With r²SCAN+rVV10, we obtain for one H$_2$O molecule on a suspended h-BN monolayer with an H-passivated 13-atom hole (three rings sharing one B), one H on each of its 9 rim atoms (remark: r2SCAN+rVV10 missed its lab check on the few such cases measured) an adsorption energy (in its physisorption well, negative if bound) of -0.320 eV and a barrier to pass through the sheet from its physisorption well of 0.031 eV.